Calculated properties

DFT-PBEsol predicts that K2Li2SSe (space group P4mm) has a wavenumber of the lowest-lying optical phonon at the Brillouin zone centre (negative if imaginary) of 99.74 cm^-1, an ε$_{∞}$ (isotropic average) of 3.932, a mean long-wavelength refractive index of 1.983 and a birefringence (n$_{e}$ − n$_{o}$) of -0.043. DFT-r2SCAN predicts that ordered Al$_{0.5}$Ga$_{0.5}$As$_{0.5}$Sb$_{0.5}$ (space group #9) has a wavenumber of the lowest-lying optical phonon at the Brillouin zone centre (negative if imaginary) of 74.96 cm^-1. MACE-MPA-0 (machine-learned potential) predicts that Al5 Co1 Ni1 (space group #8) has a wavenumber of the lowest-lying optical phonon at the Brillouin zone centre (negative if imaginary) of 97.11 cm^-1. DFT (LDA) gives ordered Si$_{0.5}$Ge$_{0.5}$Cl$_{2}$ (space group #31) a wavenumber of the lowest-lying optical phonon at the Brillouin zone centre (negative if imaginary) of 21.00 cm^-1. HSE06+D3(BJ) gives ordered AlTe$_{0.25}$Se$_{0.25}$S$_{0.5}$ (space group #160) (pressure: 2 GPa) a wavenumber of the lowest-lying optical phonon at the Brillouin zone centre (negative if imaginary) of 33.94 cm^-1. DFT-r2SCAN predicts that F5 K1 Li1 O1 Rb1 Ti1 (space group #44) has a wavenumber of the lowest-lying optical phonon at the Brillouin zone centre (negative if imaginary) of 104.3 cm^-1. MACE-MPA-0 (machine-learned potential) predicts that TaTiGe (space group P-62m) has a wavenumber of the lowest-lying optical phonon at the Brillouin zone centre (negative if imaginary) of 93.06 cm^-1. DFT-PBEsol predicts that Mg1 Sr1 Zn2 (space group #38) has a wavenumber of the lowest-lying optical phonon at the Brillouin zone centre (negative if imaginary) of 80.31 cm^-1. DFT-PBEsol gives Pb5SnS6 (space group P-3m1) a wavenumber of the lowest-lying optical phonon at the Brillouin zone centre (negative if imaginary) of 29.26 cm^-1. rev-vdW-DF2 predicts that 1T-HfSe$_{2}$ (ε = -2.4% along [11$\bar{2}$0], all other strain components zero) has a wavenumber of the lowest-lying optical phonon at the Brillouin zone centre (negative if imaginary) of 92.63 cm^-1. vdW-DF2 gives Sn2SiGe5 (space group Cm) (+3% biaxial strain in the (001) plane) a wavenumber of the lowest-lying optical phonon at the Brillouin zone centre (negative if imaginary) of 46.45 cm^-1. DFT-r2SCAN gives ordered Mg$_{0.6}$Hg$_{0.4}$Se (space group #119) a wavenumber of the lowest-lying optical phonon at the Brillouin zone centre (negative if imaginary) of 16.34 cm^-1.